First-principles data

- α-quartz silica (P3<sub>2</sub>21), zinc on the silicon site, charge -1, spin 1/2, about C2 symmetry, nucleus: O with 1 Si at 1.59 Å and 1 Zn at 1.86 Å, with the most spin, mean of 4 alike: DD-PBE0 on HSE06 geometries ¹⁷O isotropic hyperfine coupling constant -20.1 MHz, ¹⁷O axial hyperfine parameter b with A∥ = a + 2b -34.1 MHz, spin density integrated over the atom's Voronoi cell 0.204 electrons
- monoclinic HfO2 (P21/c), Si on Hf's site next to interstitial O, charge +1, spin 1/2, about C1 symmetry, nucleus: O with 1 Si at 1.77 Å and 2 Hf at 2.08 to 2.18 Å, 2.28 Å from the atom with the most spin: PBEsol on HSE06 geometries ¹⁷O isotropic hyperfine coupling constant -12.7 MHz, ¹⁷O axial hyperfine parameter b with A∥ = a + 2b -19.5 MHz, ¹⁷O NQCC -2.59 MHz, spin density integrated over the atom's Voronoi cell 0.121 electrons